DFT results

[r²SCAN] MnPF (P1̄): root-mean-square displacement of Mn along one axis at 298 K = 0.109 Å, root-mean-square displacement of P along one axis at 298 K = 0.105 Å, root-mean-square displacement of F along one axis at 298 K = 0.121 Å
[r2SCAN+rVV10] W₂Te₃Se (Pm): root-mean-square displacement of W along one axis at 298 K = 0.076 Å, root-mean-square displacement of Te along one axis at 298 K = 0.085 Å, root-mean-square displacement of Se along one axis at 298 K = 0.086 Å
[r2SCAN+U] Ba₃HfV₂O₉ (C2): root-mean-square displacement of Ba along one axis at 298 K = 0.071 Å, root-mean-square displacement of Hf along one axis at 298 K = 0.054 Å, root-mean-square displacement of V along one axis at 298 K = 0.061 Å, root-mean-square displacement of O along one axis at 298 K = 0.078 Å
[r²SCAN] K₂Li₁₄Pb₃O₁₄ (Immm): root-mean-square displacement of K along one axis at 298 K = 0.172 Å, root-mean-square displacement of Li along one axis at 298 K = 0.110 Å, root-mean-square displacement of Pb along one axis at 298 K = 0.067 Å, root-mean-square displacement of O along one axis at 298 K = 0.090 Å
[r2SCAN+U] BaTm₂NiO₅ (Immm): root-mean-square displacement of Ba along one axis at 298 K = 0.087 Å, root-mean-square displacement of Tm along one axis at 298 K = 0.061 Å, root-mean-square displacement of Ni along one axis at 298 K = 0.071 Å, root-mean-square displacement of O along one axis at 298 K = 0.086 Å
[r²SCAN] Y₄N₂Se₂S (C2/m): root-mean-square displacement of Y along one axis at 298 K = 0.075 Å, root-mean-square displacement of N along one axis at 298 K = 0.080 Å, root-mean-square displacement of Se along one axis at 298 K = 0.093 Å, root-mean-square displacement of S along one axis at 298 K = 0.079 Å
[r²SCAN] LaIrIn5 (P4/mmm): root-mean-square displacement of La along one axis at 298 K = 0.075 Å, root-mean-square displacement of Ir along one axis at 298 K = 0.078 Å, root-mean-square displacement of In along one axis at 298 K = 0.099 Å
[r²SCAN] trigonal V₆C₅: root-mean-square displacement of V along one axis at 298 K = 0.050 Å, root-mean-square displacement of C along one axis at 298 K = 0.057 Å
[r²SCAN] CoMn₂Ti₂S₈ (C2/m): root-mean-square displacement of Co along one axis at 298 K = 0.096 Å, root-mean-square displacement of Mn along one axis at 298 K = 0.087 Å, root-mean-square displacement of Ti along one axis at 298 K = 0.108 Å, root-mean-square displacement of S along one axis at 298 K = 0.090 Å
[r²SCAN] La₂Cu₂O₅ (P4₂/m): root-mean-square displacement of La along one axis at 298 K = 0.071 Å, root-mean-square displacement of Cu along one axis at 298 K = 0.073 Å, root-mean-square displacement of O along one axis at 298 K = 0.083 Å
[r2SCAN+rVV10] Y₂SnTe₄ (C2/m): root-mean-square displacement of Y along one axis at 298 K = 0.115 Å, root-mean-square displacement of Sn along one axis at 298 K = 0.138 Å, root-mean-square displacement of Te along one axis at 298 K = 0.113 Å
[r2SCAN+U] Ba₂Co₂ClF₇ (P2₁/m): root-mean-square displacement of Ba along one axis at 298 K = 0.098 Å, root-mean-square displacement of Co along one axis at 298 K = 0.088 Å, root-mean-square displacement of Cl along one axis at 298 K = 0.112 Å, root-mean-square displacement of F along one axis at 298 K = 0.126 Å
[r²SCAN] CaMg₂Rh (Pnma): root-mean-square displacement of Ca along one axis at 298 K = 0.109 Å, root-mean-square displacement of Mg along one axis at 298 K = 0.106 Å, root-mean-square displacement of Rh along one axis at 298 K = 0.102 Å
[r²SCAN] rock salt gallium nitride: root-mean-square displacement of Ga along one axis at 298 K = 0.061 Å, root-mean-square displacement of N along one axis at 298 K = 0.068 Å
[r²SCAN] Zr₃SnO₈ (P4̄3m): root-mean-square displacement of Zr along one axis at 298 K = 0.061 Å, root-mean-square displacement of Sn along one axis at 298 K = 0.067 Å, root-mean-square displacement of O along one axis at 298 K = 0.080 Å
[r²SCAN] Ca₂MgNpN₄ (I4/mmm): root-mean-square displacement of Ca along one axis at 298 K = 0.067 Å, root-mean-square displacement of Mg along one axis at 298 K = 0.112 Å, root-mean-square displacement of Np along one axis at 298 K = 0.054 Å, root-mean-square displacement of N along one axis at 298 K = 0.081 Å
[r²SCAN] Sc3SnO (P4/mbm): root-mean-square displacement of Sc along one axis at 298 K = 0.084 Å, root-mean-square displacement of Sn along one axis at 298 K = 0.088 Å, root-mean-square displacement of O along one axis at 298 K = 0.083 Å
[r²SCAN] Ti₄C₃N (R3̄m): root-mean-square displacement of Ti along one axis at 298 K = 0.051 Å, root-mean-square displacement of C along one axis at 298 K = 0.056 Å, root-mean-square displacement of N along one axis at 298 K = 0.058 Å